DFT results

Calculations on the Si–N bond-breaking reaction between OH⁻ and Si(OH)2-NH in the Si3N4 model ring Si(OH)2NH(SiH2NH)3 under aqueous conditions (3 further explicit waters, etchant at 1 mol/L, associative path) with ωB97M-V/C-PCM//B3LYP-D4 (remark: this method missed its lab check; in ωB97M-V/SMD it lies below a neighboring minimum, so is no barrier from that side) yield a Gibbs energy of the second transition state relative to the separated reactants (H transfer, 25 °C) of 46.5 kJ/mol and a Gibbs energy of the third transition state relative to the separated reactants (Si-N breaks and 2 H transfers, 25 °C) of 57.2 kJ/mol.